Task: estimate the DFT-r2SCAN result for VSi₁₇N₂₄ [Pm].
Answer: formation enthalpy -1.25 eV atom⁻¹